{"compound": "interstitial O at the Σ3 (112)[1-10] symmetric tilt grain boundary in fluorite CoSi2", "system": "one solute atom per 1.04 nm²", "method": "r²SCAN", "remark": "not checked against measurements", "segregation energy at the most stable site, relative to an interstitial site in bulk CoSi2 (negative = favourable) [eV]": -1.28}
{"compound": "interstitial N at the coincidence interface of Si-terminated CoSi2(111) with Ti(0001)", "system": "most stable interstitial site, one solute atom per 0.86 nm², matched at 7:12 surface cells, rotated by 10.9°, Ti strained by -2.2% and -2.2%", "method": "r²SCAN", "remark": "not checked against measurements; an idealized interface, with no sites tried inside the Ti; the partner has distorted; the host has moments that may be an artifact; the interface was relaxed in a higher electronic state", "ΔE_seg (bulk interstitial reference in CoSi2, negative = segregation favored) [eV]": -5.75}
{"compound": "interstitial B at the Si-terminated CoSi2(111)/Si-terminated 3C-SiC(111) coincidence interface", "system": "1 solute per 1.10 nm², 9:13 surface unit cell match, twist angle 13.9°, SiC strain 1.5% and 1.5%", "method": "RPBE", "remark": "not checked against measurements; an idealized interface, with no sites tried inside the SiC", "segregation energy at the most stable site, relative to an interstitial site in bulk CoSi2 (negative = favourable) [eV]": -2.71}